First-principles data

Crystal  Symmetry  Theory  Result
Sc2AuGa  No. 123  r²SCAN  mean Bader charge (Sc) 1.54 e; mean Bader charge (Au) -1.66 e; mean Bader charge (Ga) -1.41 e
Mn2IrSi  No. 216  r²SCAN  mean Bader charge (Mn) 0.65 e; mean Bader charge (Ir) -1.49 e; mean Bader charge (Si) 0.19 e